BaSn3Pd (I4mm); GGA-PBEsol; phonon contribution to the basal-plane electrical resistivity at 300 K: 16.39 micro-ohm cm; phonon-limited electrical resistivity ρc at 300 K: 26.34 micro-ohm cm; electron-phonon mass enhancement parameter λ: 0.332; electron mean free path at 300 K: 10.79 nm
tetragonal BeCN₂ (I4̄m2), ε = +2% along [001], all other strain components zero; HSE; computed band gap: 4.97 eV